DFT results

DFT (r2SCAN) gives the inner-shell 3d electrons of Se atoms in cubic MgZn3Se4 in P-43m (reference: 2H-NbSe2, in space group 194) a binding energy with respect to the top of the valence band of 53.18 eV, a core-level binding energy shift of 0.08 eV, a core-level shift excluding final-state screening of -0.82 eV and a screening correction to the initial-state core-level shift of 0.89 eV.
DFT (r2SCAN) gives the inner-shell 3d electrons of Ge atoms in orthorhombic GeSe (reference: germanium, in space group 227) a binding energy with respect to the top of the valence band of 29.80 eV, a core-level binding energy shift of 0.44 eV, a core-level shift excluding final-state screening of 0.07 eV and a screening correction to the initial-state core-level shift of 0.37 eV.
DFT (r2SCAN) predicts that the inner-shell 3d electrons of In atoms in monoclinic InAl3N4 in Cm (reference: indium, in space group 139) has a binding energy with respect to the top of the valence band of 442.81 eV, a core-level binding energy shift of -1.09 eV, a core-level shift excluding final-state screening of -2.40 eV and a screening correction to the initial-state core-level shift of 1.31 eV.
DFT (r2SCAN) predicts that the inner-shell 1s electrons of O atoms in benitoite-type BaSi4O9 (reference: IrO2, in space group 136) has a binding energy with respect to the top of the valence band of 529.66 eV, a core-level binding energy shift of -0.34 eV, a core-level shift excluding final-state screening of -3.30 eV and a screening correction to the initial-state core-level shift of 2.96 eV.
hybrid DFT (HSE06) predicts that the inner-shell 1s electrons of N atoms in orthorhombic BeSiN2 in Pna21 has a binding energy with respect to the top of the valence band of 394.27 eV.
DFT (r2SCAN) gives the inner-shell 3d electrons of Cd atoms in chalcopyrite CdGeP2 in I-42d (reference: cadmium, in space group 194) a binding energy with respect to the top of the valence band of 404.49 eV, a core-level binding energy shift of -0.71 eV, a core-level shift excluding final-state screening of -1.26 eV and a screening correction to the initial-state core-level shift of 0.55 eV.
DFT (r2SCAN) predicts that the inner-shell 4f electrons of Bi atoms in α-Bi2O2(SeO3) in Aem2 (reference: bismuth, in space group 166) has a binding energy with respect to the top of the valence band of 157.16 eV, a core-level binding energy shift of 0.16 eV, a core-level shift excluding final-state screening of -1.18 eV and a screening correction to the initial-state core-level shift of 1.34 eV.
DFT (r2SCAN) gives the inner-shell 2p electrons of S atoms in orthorhombic PtSnS in Pca21 (reference: 2H-TaS2, in space group 194) a binding energy with respect to the top of the valence band of 161.58 eV, a core-level binding energy shift of 0.77 eV, a core-level shift excluding final-state screening of 0.81 eV and a screening correction to the initial-state core-level shift of -0.04 eV.
hybrid DFT (HSE06) predicts that the Si 2p3/2 core level of La2SiO5 in C2/c has a binding energy with respect to the top of the valence band of 97.97 eV.
DFT (r2SCAN) gives the inner-shell 3d electrons of Zr atoms in orthorhombic CaZrO3 (reference: zirconium, in space group 194) a binding energy with respect to the top of the valence band of 178.88 eV, a core-level binding energy shift of 0.08 eV, a core-level shift excluding final-state screening of -2.13 eV and a screening correction to the initial-state core-level shift of 2.22 eV.
DFT (r2SCAN) gives the inner-shell 2p electrons of Si atoms in β-SiC (reference: silicon, in space group 227) a binding energy with respect to the top of the valence band of 99.09 eV, a core-level binding energy shift of 0.30 eV, a core-level shift excluding final-state screening of -0.54 eV and a screening correction to the initial-state core-level shift of 0.84 eV.
DFT (r2SCAN) predicts that the inner-shell 2p electrons of Ca atoms in orthorhombic Ca2PO3N in Pnma (reference: calcium, in space group 225) has a binding energy with respect to the top of the valence band of 345.29 eV, a core-level binding energy shift of -0.91 eV, a core-level shift excluding final-state screening of -3.49 eV and a screening correction to the initial-state core-level shift of 2.58 eV.
hybrid DFT (HSE06) gives the inner-shell 2p3/2 electrons of S atoms in B1 CdS a binding energy with respect to the top of the valence band of 159.77 eV.
DFT (r2SCAN) predicts that the inner-shell 2p electrons of Zn atoms in cubic Cd3ZnSe4 in P-43m (reference: zinc, in space group 194) has a binding energy with respect to the top of the valence band of 1021.08 eV, a core-level binding energy shift of -0.72 eV, a core-level shift excluding final-state screening of -1.84 eV and a screening correction to the initial-state core-level shift of 1.13 eV.
hybrid DFT (HSE06) predicts that the inner-shell 2p3/2 electrons of P atoms in cubic GaAl3P4 in P-43m has a binding energy with respect to the top of the valence band of 127.44 eV.
hybrid DFT (HSE06) gives the inner-shell 2p3/2 electrons of Ca atoms in hedenbergite (CaFeSi2O6) a binding energy with respect to the top of the valence band of 346.01 eV.
DFT (r2SCAN) gives the inner-shell 3d electrons of Cd atoms in wurtz-stannite Ag2CdGeS4 (reference: cadmium, in space group 194) a binding energy with respect to the top of the valence band of 404.79 eV, a core-level binding energy shift of -0.41 eV, a core-level shift excluding final-state screening of -1.49 eV and a screening correction to the initial-state core-level shift of 1.08 eV.
DFT (r2SCAN) predicts that the inner-shell 3d electrons of Cd atoms in cubic Cd8Te7Se in F-43m (reference: cadmium, in space group 194) has a binding energy with respect to the top of the valence band of 404.62 eV, a core-level binding energy shift of -0.58 eV, a core-level shift excluding final-state screening of -1.41 eV and a screening correction to the initial-state core-level shift of 0.83 eV.
DFT (r2SCAN) predicts that the O 1s core level of Ba3MgRuIrO9 in P-3m1 (reference: IrO2, in space group 136) has a binding energy with respect to the top of the valence band of 528.71 eV, a core-level binding energy shift of -1.29 eV, a core-level shift excluding final-state screening of -1.58 eV and a screening correction to the initial-state core-level shift of 0.29 eV.
DFT (r2SCAN) gives the inner-shell 3d electrons of Ba atoms in hexagonal Ba5Ru2O10 in P63/mmc (reference: barium, in space group 229) a binding energy with respect to the top of the valence band of 778.64 eV, a core-level binding energy shift of -1.86 eV, a core-level shift excluding final-state screening of -3.47 eV and a screening correction to the initial-state core-level shift of 1.61 eV.
DFT (r2SCAN) gives the inner-shell 2p electrons of Ga atoms in monoclinic ScGa7N8 in Cm (reference: gallium, in space group 64) a binding energy with respect to the top of the valence band of 1115.37 eV, a core-level binding energy shift of -1.03 eV, a core-level shift excluding final-state screening of -2.46 eV and a screening correction to the initial-state core-level shift of 1.43 eV.
hybrid DFT (HSE06) predicts that the inner-shell 3d5/2 electrons of Mo atoms in orthorhombic Al2Mo3O12 has a binding energy with respect to the top of the valence band of 228.63 eV.
hybrid DFT (HSE06) gives the Sn 3d5/2 core level of PbSnTe2 in P4/mmm a binding energy with respect to the top of the valence band of 483.33 eV.
r2SCAN+U predicts that the inner-shell 3d5/2 electrons of Zr atoms in monoclinic ZrVO4 in P2/c has a binding energy with respect to the top of the valence band of 181.33 eV.
DFT (r2SCAN) predicts that the inner-shell 1s electrons of Na atoms in hexagonal NaBeSb in P63/mmc (reference: sodium, in space group 229) has a binding energy with respect to the top of the valence band of 1072.13 eV, a core-level binding energy shift of 0.33 eV, a core-level shift excluding final-state screening of -0.95 eV and a screening correction to the initial-state core-level shift of 1.28 eV.
DFT (r2SCAN) gives the inner-shell 2p electrons of Zn atoms in tetragonal MgZnSi2P4 in I-4 (reference: zinc, in space group 194) a binding energy with respect to the top of the valence band of 1021.10 eV, a core-level binding energy shift of -0.70 eV, a core-level shift excluding final-state screening of -1.38 eV and a screening correction to the initial-state core-level shift of 0.68 eV.
DFT (r2SCAN) gives the inner-shell 3d electrons of Cd atoms in monoclinic HgCdO2 in C2/m (reference: cadmium, in space group 194) a binding energy with respect to the top of the valence band of 403.00 eV, a core-level binding energy shift of -2.20 eV, a core-level shift excluding final-state screening of -3.89 eV and a screening correction to the initial-state core-level shift of 1.68 eV.
DFT (r2SCAN) gives the inner-shell 1s electrons of O atoms in K2NiF4-type Ba2SnO4 (reference: IrO2, in space group 136) a binding energy with respect to the top of the valence band of 527.64 eV, a core-level binding energy shift of -2.36 eV, a core-level shift excluding final-state screening of -3.80 eV and a screening correction to the initial-state core-level shift of 1.44 eV.
DFT (r2SCAN) gives the O 1s core level of WO3 in P21/c (reference: IrO2, in space group 136) a binding energy with respect to the top of the valence band of 528.17 eV, a core-level binding energy shift of -1.83 eV, a core-level shift excluding final-state screening of -2.97 eV and a screening correction to the initial-state core-level shift of 1.15 eV.
hybrid DFT (HSE06) predicts that the Sr 3d5/2 core level of Sr2SnO4 in Cmce has a binding energy with respect to the top of the valence band of 129.53 eV.
hybrid DFT (HSE06) predicts that the O 1s core level of alpha-Ga2O3 in R-3c has a binding energy with respect to the top of the valence band of 526.78 eV.
DFT (r2SCAN) predicts that the inner-shell 3d electrons of In atoms in monoclinic KInO in C2/m (reference: indium, in space group 139) has a binding energy with respect to the top of the valence band of 444.33 eV, a core-level binding energy shift of 0.43 eV, a core-level shift excluding final-state screening of -0.78 eV and a screening correction to the initial-state core-level shift of 1.21 eV.